When Hf2Ta2S5Se3 [P3m1] (at 6 GPa) is calculated with HSE06+D3(BJ), the calculated band gap is 0.00 eV.
When ZnMg4S2Se3 [I-4m2, no. 119] is calculated with DFT-PBEsol, the calculated band gap is 2.45 eV.
We ran HSE03 on D019 MoIr3 and found that its calculated band gap is 0.00 eV.
We ran DFT (LDA) on MgCu2Zn3Si2 [P3m1] and found that its calculated band gap is 0.00 eV.
We ran DFT (LDA) on AlGa4NSb4 [R3m, no. 160] and found that its calculated band gap is 0.00 eV.
We ran LAK on SrBaSb [I4/mmm] and found that its calculated band gap is 0.00 eV.
We ran DFT-PBEsol on LaYIn2O6 [P4/mmm, no. 123] and found that its calculated band gap is 1.63 eV.
When C2H6Zn [P21/c, no. 14] (2 GPa) is calculated with PBEsol+D3(BJ), the calculated band gap is 3.84 eV.
When Pt16BiAs [C2/m, no. 12] is calculated with DFT-HSE06, the calculated band gap is 0.00 eV.
We ran PBEsol+DMFT on K2H4CoS2O10 [P-1] and found that its calculated band gap is 5.50 eV.
When LaAlS3 [R-3c] (+1.5% uniaxial strain along [1-100]) is calculated with DFT-HSE06 (remark: doubtful: the cells may differ in a second way, such as a distortion that only some of them made, so their differences needn't come from the stated change), the calculated band gap is 2.18 eV.
We ran HSE06+D3 on Ga3AlSe2S2 [P3m1, no. 156] (+1.2% uniaxial strain parallel to [1-100]) and found that its calculated band gap is 2.10 eV.
We ran SCAN on SrGeH6 [R-3m, no. 166] and found that its calculated band gap is 0.95 eV.
We ran LAK on Ru3Pt2NiAl2 [P4/mmm, no. 123] (strained +1.8% in shear between [001] and [110]) and found that its calculated band gap is 0.00 eV.
We ran r2SCAN0 on La5AgS8 [I-4] (+0.8% biaxial strain in the (100) plane) and found that its calculated band gap is 3.39 eV.
We ran DFT-PBEsol on TiCu2Ga5 [I4/mmm, no. 139] (under biaxial strain of +1% in the (001) plane, other dimensions fixed) and found that its calculated band gap is 0.00 eV.